crystal; symmetry; method; result
Nb1 O4 V1; I4₁/a; r²SCAN+U; "absolute value of the nuclear quadrupole coupling constant of vanadium 4.42 MHz; highest NQR transition frequency for V 0.948 MHz; zz component of the O electric-field-gradient tensor in its principal axis system 1.85 ×10²¹ V/m²; asymmetry parameter of the electric field gradient at O 0.47; absolute value of the nuclear quadrupole coupling constant of oxygen 1.14 MHz; highest NQR transition frequency for O 0.330 MHz"
Ca1 Co1 Ge3; I4mm; r²SCAN; "absolute value of the nuclear quadrupole coupling constant of cobalt 4.13 MHz; highest NQR transition frequency for Co 0.884 MHz"
Ba1 Ca2 O3; P3̄m1; r²SCAN; "absolute value of the nuclear quadrupole coupling constant of calcium 1.32 MHz; highest NQR transition frequency for Ca 0.284 MHz"
S2 Tl1 Y1; R3̄m; r²SCAN+rVV10; "absolute value of the nuclear quadrupole coupling constant of sulfur 1.82 MHz; highest NQR transition frequency for S 0.908 MHz"
Cu1 Ge1 Pt14; Cmmm; r²SCAN; "absolute value of the nuclear quadrupole coupling constant of germanium 25.2 MHz; highest NQR transition frequency for Ge 3.98 MHz"
Cu1 La1 S3 Sn1; P2₁/m; r²SCAN; "absolute value of the nuclear quadrupole coupling constant of copper 19.1 MHz; highest NQR transition frequency for Cu 9.63 MHz; zz component of the Sn electric-field-gradient tensor in its principal axis system -2.84 ×10²¹ V/m²; asymmetry parameter of the electric field gradient at Sn 0.25"
Ba1 Br6 Cs3 Rb2; C2/m; r²SCAN+rVV10; "absolute value of the nuclear quadrupole coupling constant of barium 11.8 MHz; highest NQR transition frequency for Ba 6.07 MHz"
Cr1 Rh1 V2; P4/mmm; r²SCAN; "absolute value of the nuclear quadrupole coupling constant of chromium 7.98 MHz; highest NQR transition frequency for Cr 3.99 MHz; zz component of the Rh electric-field-gradient tensor in its principal axis system -3.49 ×10²¹ V/m²; asymmetry parameter of the electric field gradient at Rh 0.00"